Calculated properties

Q: What does HSE06-D3(BJ)//r2SCAN+rVV10 give for the reaction Ru(tmm)(CO)3 → Ru(tmm)(CO)2* + CO (Ru(tmm)(CO)3 = tricarbonyl(trimethylenemethane)ruthenium) at a full inhibitor layer of butyltrihydroxysilane (bound by Si(nBu)(OH)3 → SiC4H11O3* + H*; 2.8 per nm²) on methylated a-SiO₂ (SiOCH model) with 2.8 Si-CH₃ and 1.4 OH per nm² (1.45 nm² surface unit cell) (remark: not checked against measurements; a surface atom is drawn up, over an unknown barrier; one patch of a glass that a learned potential made; the slab may have a lower form)?
A: The ΔE, separated reactants → adsorbed products is 1.38 eV and the overall reaction energy, separated reactants to separated products is 1.39 eV.

Q: What does r2SCAN+rVV10 give for the reaction O-H* + O-HfCl3* → (O)2HfCl2* + HCl (later ligand exchange; following O-H* + HfCl4 → O-HfCl3* + HCl; the grafted Hf is bonded to one O and one OH of the surface) on Si(100) (2×1) dimer surface, one OH and one H per dimer, OH on the same-side atom of successive dimers (surface cell area 1.18 nm²) (remark: not checked against measurements)?
A: The reaction energy to the separated products is 0.82 eV, the energy of reaction to the adsorbed products (desorption not included) is 0.37 eV and the energy needed to release the adsorbed product into the gas phase is 0.45 eV.

Q: What does RPBE//rev-vdW-DF2 give for AlF₃(a) → AlF₂(a) + F(a) on the Ru(0001) facet (remark: this method puts whole depositions too far uphill)?
A: The Δ_rE for separately adsorbed species is 0.90 eV.

Task: estimate the rev-vdW-DF2//r2SCAN+rVV10 result for the reaction MoCl5 → MoCl4* + Cl* at a full inhibitor layer of imidazole (bound by imidazole → C3H3N2* + ½ H2; 5.9 per nm²), less one molecule per cell, on clean Mo(110) surface (1.54 nm² surface unit cell) (remark: not checked against measurements).
Answer: ΔE, separated reactants → adsorbed products -3.34 eV

Q: What does r2SCAN+rVV10 give for the reaction Hf(NMe2)4 → HfC8H24N4(H)* (in which the surface's O-H bond parts, with what it took from the surface in brackets; Hf(NMe2)4 = tetrakis(dimethylamido)hafnium) at a full inhibitor layer of pivalic acid (bound by tBuCOOH + OH* → C5H9O2* + H2O; 3.3 per nm²), less one molecule per cell, on amorphous HfO₂ film surface with an areal OH density of 6.7/nm² (1.19 nm² surface unit cell) (remark: not checked against measurements; a product has no bond to the surface, and might desorb; one patch of a glass that a learned potential made)?
A: The ΔE, separated reactants → adsorbed products is -0.65 eV.

Task: estimate the optB88-vdW//rev-vdW-DF2 result for CH₃C(N)NC(CH₂)O(a) → CH₃C(N)NC(CH)O(a) + H(a) on the Cu(111) facet (remark: not checked against measurements).
Answer: Δ_rE for separately adsorbed species 0.89 eV

Task: estimate the HSE06-D3(BJ)//r2SCAN+rVV10 result for the etch step *AlF + *NH + HCl(g) → *AlF-Cl + *NH-H (HCl splitting its H-Cl bond over AlF and NH) on AlN(101̄0) with each surface Al terminated by one F and each surface N by one H (0.93 nm² supercell) (remark: not checked against measurements; other bonds change too).
Answer: reaction energy E_rxn of product formation at the best site located, referenced to infinitely separated reactants 1.40 eV

Q: What does rev-vdW-DF2//r2SCAN+rVV10 give for the reaction O-H* + MoO2Cl2 → O-MoO2Cl* + HCl at a full inhibitor layer of 1,2,4-triazole (bound by triazole + OH* → C2H2N3* + H2O; 2.7 per nm²) on amorphous Al2O3 with 7.2 OH per nm² (1.11 nm² cell) (remark: not checked against measurements; one patch of a glass that a learned potential made; the slab has a lower form)?
A: The ΔE, separated reactants → adsorbed products is -0.41 eV and the overall reaction energy, separated reactants to separated products is -0.02 eV.

Task: estimate the RPBE//rev-vdW-DF2 result for the reaction MoO(OH)* → MoO2* + H* on Si-terminated hexagonal MoSi2(10-11) (remark: this method puts whole depositions too far uphill).
Answer: Δ_rE for separately adsorbed species -0.32 eV

Task: estimate the RPBE//rev-vdW-DF2 result for the elementary step cyclo[CH₂CH₂CHCHCH]* → CpH* + H* over W(110) (remark: not checked against measurements).
Answer: Δ_rE for separately adsorbed species -0.57 eV

Task: estimate the r2SCAN+rVV10//rev-vdW-DF2 result for the reaction CH3NH* → CH3* + NH* on Si-terminated C49-TiSi2(021) (axes a < c < b) (remark: not checked against measurements).
Answer: Δ_rE for separately adsorbed species -0.68 eV

Q: What does ωB97M-V//r2SCAN+rVV10 give for the reaction Ge-H* + SiH3Cl → Ge-SiH2Cl* + H2 on Ge(100)-(2×1), with one H on each dimer atom (1.28 nm² cell) (remark: not checked against measurements)?
A: The ΔE, separated reactants → adsorbed products is -0.42 eV, the overall reaction energy, separated reactants to separated products is -0.33 eV and the energy cost of desorbing the volatile by-product is 0.09 eV.

Q: What does rev-vdW-DF2 give for the reaction CF2* → CF* + F* on Rh(211) (remark: not checked against measurements)?
A: The Δ_rE for separately adsorbed species is -0.86 eV.

Q: What does RPBE//rev-vdW-DF2 give for the splitting of SiF₃N(CH₃)₂* into N(CH₃)₂* and SiF₃* on the Mo₃Si(110) surface with silicon as the outermost layer (remark: not checked against measurements)?
A: The Δ_rE for separately adsorbed species is -0.35 eV.

Task: estimate the rev-vdW-DF2//r2SCAN+rVV10 result for the reaction AlMe2(OiPr) → AlMe(OiPr)* + Me* (AlMe2(OiPr) = isopropoxodimethylaluminium) on clean (100) surface of TiN (1.16 nm² surface unit cell) (remark: not checked against measurements).
Answer: ΔE, separated reactants → adsorbed products -1.07 eV

Task: estimate the r2SCAN+rVV10 result for the etch step (*Si)Si(OH)3 + H2O(g) → *SiH + Si(OH)4(g) (H2O breaking the last Si-Si back bond; once the site has reacted with 2 H2O) on Si0.5Ge0.5(100)-(2×1), with one H on each dimer atom (at the Si that starts bonded to O at 1.63, O at 1.64, O at 1.65 and Si at 2.36 Å, whose 2.36 Å bond breaks, 1.22 nm² cell) (remark: not checked against measurements; may include the relief of strain in an etched pit; one random arrangement of the alloy).
Answer: overall reaction energy (isolated reactants to isolated products) -1.14 eV, ΔE_rxn from isolated reactants to adsorbed products (before desorption) -1.58 eV and energy required to desorb the volatile reaction product 0.44 eV